DFT results

LiNbO3-type MgSiO₃, at 3 GPa by HSE06 -> calculated Eg (direct) 7.805 eV [measured: MgSiO3 (enstatite, Pbca) at ambient pressure: band gap 8.8 eV (300 K, normal-incidence specular reflectance)]